Calculated properties

PBEsol ΔSCF on r²SCAN+rVV10 geometries run on hydroxylated (-111) surface of monoclinic HfO₂ with 2.3 terminal and 2.3 bridging OH groups per nm², I atom (bonded to Si, and to Hf of the surface) of intact adsorbed SiI4, surface coverage 0.76 nm⁻² (remark: its lab check passed, but had no case like this; partly dissociated, with a bond stretched by over 18%; at best metastable, as a reacted form is lower) finished: I 3d5/2 BE (vs. E_vac of the adsorbate-free surface, one-point calibration to experiment) = 624.82 eV
RPBE ΔSCF on r²SCAN+rVV10 geometries run on bare Mo(110), I atom (in I3Ti; bonded to Ti, and to 3 Mo of the surface; one of 3 alike) of reacted TiI4 (split into I3Ti (on Mo) and I (on Mo)), coverage 0.89 per nm² (remark: its lab check passed, but had no case like this; other products may be lower) finished: I 3d5/2 core-level binding energy (CLBE, Fermi-level reference, aligned to one measured peak) = 620.51 eV
r²SCAN ΔSCF on r²SCAN+rVV10 geometries run on TaN(100) (cubic, clean, distorted), I atom (bonded to Si, and to Ta of the surface; one of 2 alike) of intact adsorbed SiH2I2, surface coverage 0.65 nm⁻² (remark: its lab check passed, but had no case like this; the thin slab distorts; the surface is metastable, as it has a lower form; the slab is probably too thin, so it may be 0.4 eV off; at best metastable, as a reacted form is lower) finished: I 3d5/2 core-level binding energy (CLBE, Fermi-level reference, aligned to one measured peak) = 620.40 eV
r²SCAN ΔSCF on r²SCAN+rVV10 geometries run on bare Ge(100) p(2×2) surface with tilted dimers, I atom (bonded to Ge of the surface; one of 2 alike) of reacted SiI4 (split into I2Si (on Ge) and 2 × I (on Ge)), surface coverage 0.78 nm⁻² (remark: its lab check passed, but had no case like this; other products may be lower) finished: I 3d5/2 BE (vs. E_vac of the adsorbate-free surface, one-point calibration to experiment) = 623.89 eV